Calculated properties

Formula & Space group & Case & Method & Remark & Result \\
\hline
HfZr3N4 & P4/mmm & P substituting for N (next to 6 Zr), 1 in 16 & PBEsol & - & density of states N(E) averaged over approximately EF ± 0.4 eV 0.335 states/eV per atom \\
ruthenium bismuth antimonide (RuBiSb) & P2_1/c, #14 & - & N12-SX & - & calculated energy band gap 0.3 eV \\
Cd2SnSiP4 & I-4, #82 & - & HSE06 & - & E_form -0.2 eV/atom \\
Ta3Al2C & P4132 & (001) surface, 5.3 Å film & WC & doubtful: it includes the strain energy of another functional's geometry & E_surf 3.0 J/m2 \\
Ti5Co4Al intermetallic & P4/mmm, #123 & - & r2SCAN & doubtful: it relaxed to a cell whose proportions differ from the given one's by over 8% & magnetic moment 0.5 μB/atom \\
cesium rhodium nickel sulfide (Cs2Rh2NiS4) & - & (110) film, ~8 Å thick, indexed on the ordered crystal's axes, outermost S replaced by O & r2SCAN & - & density of states N(E) averaged over approximately EF ± 0.2 eV 0.260 states/eV per atom; DOS spin polarization near EF -61.27 %; maximum spin magnetic moment on a single atom 0.531 μB \\
RuNi2Cu & P4/mmm & (110) surface, 3.6 Å film & LDA & - & density of states N(E) averaged over approximately EF ± 0.2 eV 1.205 states/eV per atom \\
CaYAgIn & F-43m & Si substituting for In, 1 in 8 & r²SCAN+rVV10 & - & density of states N(E) averaged over approximately EF ± 0.4 eV 0.453 states/eV per atom \\
scandium zirconium sulfide (Sc6ZrS8) & Fm-3m, #225 & Cl atom occupying a S lattice site (Cl_S) (6-fold site), 1/32 substitution & r2SCAN & - & density of states N(E) averaged over approximately EF ± 0.4 eV 0.496 states/eV per atom \\
RuGa & P4/mmm & In substituting for Ga, under -1.5% of biaxial strain in the (001) plane, 12.5% In & LDA & - & density of states N(E) averaged over approximately EF ± 0.4 eV 0.829 states/eV per atom \\
barium tantalum oxide (Ba3Ta4O12) & Im-3m, #229 & - & MACE-MPA-0 (machine-learned potential) & - & modulus of rigidity (Hill average) 95.83 GPa; VRH-averaged elastic modulus E 242.9 GPa; C11 329.8 GPa; C12 95.88 GPa; C44 83.85 GPa; VRH Poisson's ratio 0.267 \\
Rh2InSn & - & (100) film, about 9 Å thick ({110} on the underlying cubic axes), with Ga for the outermost In & vdW-DF2 & - & density of states N(E) averaged over approximately EF ± 0.2 eV 0.586 states/eV per atom \\
lanthanum zinc oxide (La4Zn2O) & I4/mmm, #139 & (001) surface, thickness t = 7.3 Å & PBEsol & - & E_surf 0.7 J/m2 \\
Co7Cu3 intermetallic & P3m1, #156 & - & PBEsol & - & density of states N(E) averaged over approximately EF ± 0.4 eV 0.834 states/eV per atom; DOS spin polarization near EF -45.67 %; maximum spin magnetic moment on a single atom 1.662 μB \\
indium gallium antimonide (In5GaSb6) & P1, #1 & Pb atom occupying an In lattice site (Pb_In) (site 2 of 3), 1/15 substitution & PBEsol & doubtful & ΔE_sub 0.8 eV \\
Co3Ag2Cu2 intermetallic & R3m, #160 & (11-20) surface, thickness t = 6.5 Å & PBEsol & - & vacuum work function 4.4 eV \\